Calculated properties

When (2,4-dimethylpentadienyl)(ethylcyclopentadienyl)ruthenium adsorbed on clean (0001) surface of cobalt (in-plane cell area 0.84 nm²) is calculated with r²SCAN+rVV10 (remark: a lower, reacted state exists), the shortest distance from the molecule's H to the surface's Co is 2.11 Å, the elongation of the molecule's most stretched Ru-C bond on adsorption is 3 % and the net Bader charge of the adsorbed molecule is 0.00 e.

When H2 adsorbed on amorphous SiO2 with 4.1 OH per nm², carrying the product of O-H* + CoCp2 → O-Co(C5H5)* + CpH (1.45 nm² cell) is calculated with r²SCAN+rVV10 (remark: one patch of a glass that a learned potential made; the precursor's own reaction is doubtful; the slab has a lower form), the shortest distance from the molecule's H to the surface's Co is 1.60 Å, the elongation of the molecule's most stretched H-H bond on adsorption is 14 % and the net Bader charge of the adsorbed molecule is 0.00 e.